crystal & space group & system & theory & remark & result \\
\hline
adsorbed C$_2$F$_4$ on alpha-cristobalite SiO$_2$(101), 4.9 single SiOH/nm² & - & intact molecule, surface coverage 0.61 nm^-2 & ωB97M-V//r2SCAN+rVV10 & the same calculation in r2SCAN+rVV10 missed its lab check; at best metastable, as a reacted form is lower in r2SCAN+rVV10 & adsorption energy (negative if bound) -0.33 eV \\
Si & - & aluminum interstitial, lowest-energy configuration for each charge state & hybrid DFT (HSE06) & - & change in formation energy at a hydrostatic volume change of -1.5% (charge +1, Fermi level at the valence band top) 117 meV; change in formation energy at a hydrostatic volume change of +1.5% (charge +1, Fermi level at the valence band top) -115 meV; change in formation energy at -2% biaxial strain in the (001) plane (charge +1, Fermi level at the valence band top) 264 meV; change in formation energy at +2% biaxial strain in the (001) plane (charge +1, Fermi level at the valence band top) -52 meV; change in formation energy at -1% strain under uniaxial stress along [110] (charge +1, Fermi level at the valence band top) 115 meV; change in formation energy at +1% strain under uniaxial stress along [110] (charge +1, Fermi level at the valence band top) -11 meV \\
Cu2O & Pn-3m & Na on Cu's site next to interstitial H, charge 0, C1 but nearly Cs symmetry & RPBE at r2SCAN's lattice & - & mean distance from H to 3 Cu neighbours (for the defect's H) 1.769 Å \\
clean (111) surface of copper & - & reaction SiMe3(NMe2) → C5H14NSi* + H* (by C-H scission; SiMe3(NMe2) = (dimethylamino)trimethylsilane), 0.88 nm² supercell & r2SCAN+rVV10 & this method missed its lab check on barriers & activation barrier (from the adsorbed state) 0.96 eV; transition-state energy (relative to the separated reactants) 0.03 eV \\